Simulation summary

[DFT (r2SCAN)] amorphous InGaZnO4 (cooled at 270 K/ps), O atom (neighbours In at 2.06 Å (which has 4 O), In at 2.09 Å (6 O), Zn at 2.14 Å (5 O); 3.47 Å from the defect) at an O vacancy holding one H (charge 0; as H on metal; the missing O was bonded to 1 In, 1 Ga and 1 Zn; nearest metals Zn at 1.7 Å, In at 2.1 Å, Ga at 2.5 Å, Zn at 3.2 Å and Zn at 3.5 Å) (remark: not checked against measurements; a learned potential made the glass; this form is never the stable one in HSE06): isotropic ¹⁷O hyperfine coupling = -64.0 MHz, principal ¹⁷O hyperfine value (smallest in size) = -41.0 MHz, principal ¹⁷O hyperfine value (middle in size) = -42.0 MHz, principal ¹⁷O hyperfine value (largest in size) = -108 MHz